compound, case, theory, remark, result
B on Ru's site in amorphous Ru50Zr50, mean over sites, r²SCAN, not checked against measurements; a learned potential made the glass; only 1 site gave a value; sites were chosen for an easy hop of the host's atom, "dopant–vacancy pair binding energy, adjacent Ru vacancy, positive if attractive -0.36 eV"
P on Ru's site in amorphous Ru50Zr50, mean over sites, PBEsol on r²SCAN geometries, not checked against measurements; a learned potential made the glass; sites were chosen for an easy hop of the host's atom, "dopant–vacancy pair binding energy, adjacent Ru vacancy, positive if attractive 0.25 eV; energy barrier for hopping into an adjacent Ru vacancy 0.92 eV"